DFT results

Formula	Case	Theory	Remark	Reaction energy for Al doping that consumes corundum and H2O and yields monoclinic HfO2 [eV per Al]	Δ(E_vac,near − E_vac,far) on doping (faces near to and far from the dopants) [eV]
isolated slab with 6 metal-atom layers built from bulk P42/nmc HfO2 in the (101) orientation	indexed on a 3.6 × 3.6 × 5.2 Å cell, bare, doped with 1 Al for Hf and 1 interstitial H per 45 Å² cell, dopants in the second cation layer	r2SCAN+rVV10	not checked against measurements; the doped film is only metastable	0.683	-0.22